Computed values

crystal; space group; system; theory; result; measured
HfRh3; Pm-3m; at 10 GPa; GGA-PBEsol; "cell length a 3.841 Å; ρ 14.28 g/cc; average nearest-neighbor distance 2.716 Å; shortest center-to-vertex distance in the Rh coordination polyhedron 2.716 Å; maximum distance from Rh to its first-shell neighbors 2.716 Å; ΔV/V -3.625 %"; HfRh3 (Cu3Au type, Pm-3m) at ambient pressure: a = 3.912 Å
In2SeS; #160; -; PBE+D3; electron effective mass m* 0.10 m_e; -